Calculated properties

formula & space group & method & remark & result \\
\hline
cuprorivaite (CaCuSi$_4$O$_{10}$) & - & r2SCAN+U & the magnetic order is undecided & net magnetic moment 0.1 μB/atom \\
cubic Mo$_3$Si$_4$ & I$\bar{4}$3d, cubic & r2SCAN, with independent particles & - & film's extinction coefficient k at 193 nm 2.38; film's refractive index n at 193 nm 2.08 \\